First-principles data

Compound & Space group & Case & Theory & Remark & Result & measured \\
\hline
Al3As4In & P-43m & B at an interstitial site, an ordered alloy & DD-RSH-CAM & a charge may not be stable; a lower state may be missing; this method missed its lab check & charge-state transition level (3+/+) referenced to the VBM 0.15 eV; charge-state transition level (3+/+) under the CBM 2.11 eV & - \\
chromium ad-atom on a free-standing InSe sheet one layer thick & - & - & r2SCAN+rVV10 & such values missed their lab check & charge-state transition level (0/-) referenced to the VBM 2.28 eV; charge-state transition level (0/-) under the CBM -0.21 eV; (0/-1) charge transition level relative to the vacuum level -3.99 eV & - \\
alpha-Al2O3 & R-3c & Ag at an interstitial site, net spin 2 μB at charge +3 and 1 μB at charge +2 & HISS & the same atoms are lower as another defect; this method missed its lab check & charge-state transition level (3+/2+) referenced to the VBM 1.46 eV; charge-state transition level (3+/2+) under the CBM 7.98 eV & - \\
antiferroelectric O3PbZr & - & B-for-Zr substitution & HSE06 & the host's gap is unsure; not checked against measurements & charge-state transition level (+/-) referenced to the VBM 0.68 eV; charge-state transition level (+/-) under the CBM 3.25 eV & - \\
Si2CN4 & Aea2 & Sb on C's site & G₀W₀@r2SCAN + r2SCAN relaxation energies & an unsure finite-size correction; the carriers may be the host's own; a charge may not be stable; the host's gap may be too narrow; not converged with the cell's size; not checked against measurements & charge-state transition level (2-/3-) referenced to the VBM 5.64 eV & - \\
CdTe & - & vacant Te site, in its lowest form at each charge & DD-r2SCAN & not checked against measurements & charge-state transition level (2+/0) referenced to the VBM 1.16 eV; pressure coefficient of the (+2/0) transition level relative to the valence band maximum -189 meV/GPa; rate of change with pressure of EC − ET for the (+2/0) level 273 meV/GPa & - \\
rutile SnO2 & P42/mnm & Sc on Sn's site, net spin 2 μB at charge +1 and 1 μB at charge 0 & DD-r2SCAN & - & charge-state transition level (+/0) referenced to the VBM 0.97 eV; charge-state transition level (+/0) under the CBM 3.02 eV & - \\
beta-Ga2O3 & C2/m & H at an interstitial site complexed with a vacant Ga site, on the Ga site with 4 O neighbours at a mean 1.84 Å, net spin 2 μB at charge +2 and 1 μB at charge +1 & DD-r2SCAN & the same atoms are lower as another defect & charge-state transition level (2+/+) referenced to the VBM 1.81 eV; charge-state transition level (2+/+) under the CBM 3.73 eV & - \\
α-CaF2 & - & Na-for-Ca substitution complexed with a Na-for-Ca substitution, in its lowest form at each charge & r2SCAN & the spin is unsure; one charge would lose its carrier to a band; not checked against measurements & charge-state transition level (+/0) referenced to the VBM -0.25 eV; pressure coefficient of the (+1/0) transition level relative to the valence band maximum -11 meV/GPa; rate of change with pressure of EC − ET for the (+1/0) level 78 meV/GPa & - \\
gallium interstitial in amorphous LaAlO3 & - & mean over cells' lowest sites & r2SCAN+rVV10 on r2SCAN geometries & not checked against measurements; a learned potential made the glass; charge or spin leaves the guest in some cells & charge-state transition level (+/0) referenced to the VBM 3.59 eV & - \\
anatase (O2Ti) & - & N-for-O substitution, net spin 2 μB at charge +3 and 1 μB at charge +2, in a metastable form at charge +2 & DD-r2SCAN & one charge is never the lowest (negative U) & charge-state transition level (3+/2+) referenced to the VBM 2.28 eV; charge-state transition level (3+/2+) under the CBM 1.69 eV & - \\
c-In2O3 & - & Mo-for-In substitution complexed with a Ga-for-In substitution, in its lowest form at each charge & r2SCAN & its two charges lie on unlike sites or axes; one charge would lose its carrier to a band; not checked against measurements & charge-state transition level (2+/+) referenced to the VBM 1.85 eV; pressure coefficient of the (+2/+1) transition level relative to the valence band maximum -11 meV/GPa; rate of change with pressure of EC − ET for the (+2/+1) level 45 meV/GPa & - \\
MgO & - & Os-for-Mg substitution, net spin 0 μB at charge 0 and 1 μB at charge -1 & DD-r2SCAN & - & charge-state transition level (0/-) referenced to the VBM 7.59 eV; charge-state transition level (0/-) under the CBM 1.03 eV & - \\
tetragonal O3PbTi & - & Pd-for-Pb substitution & r2SCAN with HSE06 band edges + a polaron self-interaction correction & less sure for a partly filled d or f shell; the host's gap is unsure & charge-state transition level (+/0) referenced to the VBM 0.36 eV; charge-state transition level (+/0) under the CBM 2.69 eV & - \\
3C-CSi & - & W-for-Si substitution, net spin 1 μB at charge +1 and 2 μB at charge 0 & DD-r2SCAN & - & charge-state transition level (+/0) referenced to the VBM 1.82 eV; charge-state transition level (+/0) under the CBM 0.78 eV & CSi (4H, P63mc): defect level below the conduction band = 1.45 eV (for W, deep donor (+/0), approximate optical photoionization threshold, photo-induced absorption threshold) \\
A-type La2O3 & - & C-for-La substitution, net spin 1 μB at charge -2 and 2 μB at charge -3, in a metastable form at charge -2 & r2SCAN & one charge is never the lowest (negative U); the same atoms are lower as another defect; this method missed its lab check & charge-state transition level (2-/3-) referenced to the VBM 2.76 eV; charge-state transition level (2-/3-) under the CBM 1.47 eV & - \\